DFT results

Calculations on TiNbZn [Imm2, No. 44] (using the TiNbAl cell parameters) with DFT (r2SCAN) yield a density of states within about 0.2 eV of the Fermi energy of 0.652 states/eV per atom, a mean Fermi velocity ⟨v_F⟩ of 3.469 10⁵ m/s, a direction-averaged Drude plasma frequency of 3.712 eV and a bulk resistivity × MFP, directional mean of 14.27 10⁻¹⁶ Ω m².